* NdScO3 in Pnma: r²SCAN mean on-site force constant Φii of Nd 208 N/m, mean on-site force constant Φii of Sc 272 N/m, mean on-site force constant Φii of O 166 N/m
* Cu2ZnSnTe2Se2 in C2: r2SCAN+rVV10 vibrational contribution to the free energy at 50 K 24 meV/atom, vibrational contribution to the free energy at 100 K 18 meV/atom, vibrational contribution to the free energy at 200 K -7 meV/atom, vibrational contribution to the free energy at 298 K -43 meV/atom, vibrational contribution to the free energy at 600 K -198 meV/atom, vibrational contribution to the free energy at 1000 K -463 meV/atom
* GeLaO6Sb in P312: r²SCAN clamped-ion dielectric permittivity ε(∞) 3.69, ε_ion 10.8, refraction index 1.92, Δn 0.057, reflectivity below the band gap 0.099, optical polarizability 13.5 Å³ per formula unit
* O7Sc2Zr2 in C2/m: r²SCAN clamped-ion dielectric permittivity ε(∞) 3.86, refraction index 1.96, Δn 0.055, reflectivity below the band gap 0.106, optical polarizability 18.8 Å³ per formula unit, frequency of the highest polar LO mode 988 1/cm
* Nb3Te4 in P6_3/m: r²SCAN Drude plasma frequency 1.7 eV, rms electron speed at EF 0.22 ×10⁶ m/s, Fermi-level density of states g(EF) summed over spin 0.57 per eV per atom, λ 0.75, electron-phonon coupling parameter for transport 1.27, λtr-weighted median phonon energy 8.5 meV
* Ag2CdSe4Si in I-42m: r2SCAN and r2SCAN+rVV10 (remark: signs depend on the cell's orientation) purely electronic Pockels coefficient r63 1.62 pm/V, purely electronic Pockels coefficient r41 1.59 pm/V
* GeO3Sn in R-3: HSE06 clamped-ion dielectric permittivity ε(∞) 3.72, refraction index 1.93, Δn 0.006, reflectivity below the band gap 0.101, optical polarizability 9.49 Å³ per formula unit
* Cl2CsLi in P4/nmm: r2SCAN+rVV10 vibrational contribution to the free energy at 50 K 26 meV/atom, vibrational contribution to the free energy at 100 K 20 meV/atom, vibrational contribution to the free energy at 200 K -4 meV/atom, vibrational contribution to the free energy at 298 K -39 meV/atom, vibrational contribution to the free energy at 600 K -191 meV/atom, vibrational contribution to the free energy at 1000 K -452 meV/atom
* tetragonal thallium indium ditelluride in I4/mcm, hole carriers: HSE06 + SOC Seebeck coefficient S at T = 600 K and doping concentration 1e+18 cm⁻³ 486 uV/K, Seebeck coefficient S at T = 600 K and doping concentration 1e+19 cm⁻³ 291 uV/K, Seebeck coefficient S at T = 600 K and doping concentration 1e+20 cm⁻³ 119 uV/K, Seebeck coefficient S at T = 600 K and doping concentration 1e+21 cm⁻³ 51 uV/K
* CaCd2P2 in P-3m1: HSE06 + SOC σaa/τ at zero doping and T = 900 K 0.00032 ×10¹⁸ per Ω m s, intrinsic σ/τ along c at 900 K 0.00020 ×10¹⁸ per Ω m s
* Ca2AlGeP in P21/m, at 600 K: r²SCAN phononic part of the thermal conductivity 1.1 W/m-K, phonon thermal conductivity of the isotopically pure crystal 1.1 W/m-K, phonon thermal conductivity for a grain size of 100 nm 0.93 W/m-K, lattice component of thermal diffusivity 0.62 mm²/s, volumetric heat capacity at constant volume 1.71 MJ/(m³ K), specific-heat-weighted anharmonic phonon linewidth in percent of frequency 7.8
* ABW-type AlCsO4Si: r²SCAN E_above_hull 0.0 meV/atom, crystal binding energy relative to isolated atoms 5.94 eV per atom, theoretical density 3.65 g/cm3
* K5AuO2Te in P4/mmm: r2SCAN+rVV10 upper limit of the phonon spectrum 611 1/cm, highest zone-centre LO frequency 605 1/cm, average phonon frequency ⟨ω⟩ 160 1/cm, Debye temperature θD from the average phonon frequency 308 K, widest gap in the phonon density of states 227 1/cm, zero-point energy 29.8 meV/atom
* BaYZn3GaO7 in P63mc, electrons: r2SCAN + SOC Seebeck coefficient S at T = 600 K and doping concentration 1e+18 cm⁻³ -443 uV/K, Seebeck coefficient S at T = 600 K and doping concentration 1e+19 cm⁻³ -250 uV/K, Seebeck coefficient S at T = 600 K and doping concentration 1e+20 cm⁻³ -91 uV/K
* Al4BaF4O16Sr11 in P422: r²SCAN elastic stiffness constant C11 159 GPa, elastic stiffness constant C12 63.4 GPa, elastic stiffness constant C13 65.1 GPa, elastic stiffness constant C33 205 GPa, elastic stiffness constant C44 70.8 GPa, elastic stiffness constant C66 60.2 GPa
* MgO5Sn2 in Cmcm, T = 600 K: r²SCAN phononic part of the thermal conductivity 4.9 W/m-K, phonon thermal conductivity of the isotopically pure crystal 4.9 W/m-K, phonon thermal conductivity for a grain size of 100 nm 3.3 W/m-K, lattice component of thermal diffusivity 1.7 mm²/s, volumetric heat capacity at constant volume 2.94 MJ/(m³ K), specific-heat-weighted anharmonic phonon linewidth in percent of frequency 5.3
* CFLaN2 in Cmcm, T = 300 K: r²SCAN κL along a in a single 100 nm grain 2.4 W/m-K, lattice thermal conductivity along the b axis within a single 100 nm grain 2.3 W/m-K, intragranular κ_lat along the c axis (grain size 100 nm) 2.5 W/m-K
* As2Cs2Si in Ibam: r2SCAN and r2SCAN+rVV10 static dielectric constant κ 9.2
* Co3Pt5 in Cmmm: r²SCAN Co-projected mean phonon frequency 176 1/cm, Pt-projected mean phonon frequency 125 1/cm
* Al2SbAs in P-4m2, holes: HSE06 + SOC Seebeck coefficient S at T = 300 K and doping concentration 1e+18 cm⁻³ 367 uV/K, Seebeck coefficient S at T = 300 K and doping concentration 1e+19 cm⁻³ 199 uV/K, Seebeck coefficient S at T = 300 K and doping concentration 1e+20 cm⁻³ 101 uV/K, Seebeck coefficient S at T = 300 K and doping concentration 1e+21 cm⁻³ 35 uV/K
* MgO3Zn2 in Cc, electron transport: r2SCAN + SOC Seebeck coefficient S at T = 600 K and doping concentration 1e+18 cm⁻³ -418 uV/K, Seebeck coefficient S at T = 600 K and doping concentration 1e+19 cm⁻³ -226 uV/K, Seebeck coefficient S at T = 600 K and doping concentration 1e+20 cm⁻³ -79 uV/K
* PtSe2 in R-3m, electrons: HSE06 + SOC (S²σ/τ)_max at T = 300 K 30 ×10¹⁰ W/(m K² s), (S²σ/τ)_max at T = 600 K 88 ×10¹⁰ W/(m K² s), (S²σ/τ)_max at T = 900 K 140 ×10¹⁰ W/(m K² s)
* Ga2Te5 in Cmc21, electrons: HSE06 + SOC Seebeck coefficient S at T = 300 K and doping concentration 1e+18 cm⁻³ -544 uV/K, Seebeck coefficient S at T = 300 K and doping concentration 1e+19 cm⁻³ -347 uV/K, Seebeck coefficient S at T = 300 K and doping concentration 1e+20 cm⁻³ -157 uV/K, Seebeck coefficient S at T = 300 K and doping concentration 1e+21 cm⁻³ -14 uV/K
* Cd7MgTe8 in F-43m: r2SCAN+rVV10 slope of ω(P) for the highest-energy phonon 10.2 cm-1/GPa, Grüneisen parameter of the highest-frequency mode 1.71, minimum mode Grüneisen parameter for frequencies at or above 50 cm-1 0.5, bulk modulus 42 GPa